First-principles data

* tantalum-doped WS2 with a dopant concentration of 10^20.62 cm⁻³, grown at 1100 °C with anion share 0.75 and a hydrogen partial pressure of 10^0 bar: HSE06 defect energies with mass action (remark: hydrogen from H2 or its compound with the anion, whichever gives it the lower chemical potential) log₁₀ of the free-hole density n_h in cm⁻³ 20.62, dopant supersaturation -0.0962 eV
* Ge:Ga ([Ga] = 10^20.15 cm⁻³) grown at 900 °C: r²SCAN (remark: an upper limit) log₁₀ of the charge carried by compensating defects in e per cm³ 12
* Ag3TaSe4 (P-43m, no. 215): r²SCAN+rVV10 volumetric mass density 5.85 g/cm³, decomposition energy ΔE_d (compound minus competing phases) 11 meV per atom, cohesive energy 4.01 eV per atom
* NiSnGe (R-3m): r2SCAN volumetric mass density 7.80 g/cm³, decomposition energy ΔE_d (compound minus competing phases) 86 meV per atom, cohesive energy 4.02 eV per atom, DOS at E_F 0.39 per eV per atom
* CsZnSb (P63/mmc): HSE06 theoretical E_g^dir 1.23 eV
* LiBeSi3N5 (P2_1, no. 4): r2SCAN V/N 9 Å3/atom
* anatase (TiO2): r2SCAN volumetric mass density 3.88 g/cm³, cohesive energy 6.77 eV per atom [experiment: density 3.79 g/cm³ (anatase, single crystal), cohesive energy 6.5625 eV per atom (anatase, 0 K)]
* Ra2Pt (Fm-3m), (331) surface: r²SCAN+rVV10 workfunction 2.4 eV
* La5Si3N9 (Cmce, no. 64): r2SCAN V/N 14 Å3/atom
* PtPb (P6/mmm): r2SCAN net magnetization 0.0 μ_B/atom
* HgInAsTe (R3m, no. 160), (10-11) facet: PBE surface energy 0.3 J m⁻²
* B1 ThSe, (100) facet: PBE workfunction 2.5 eV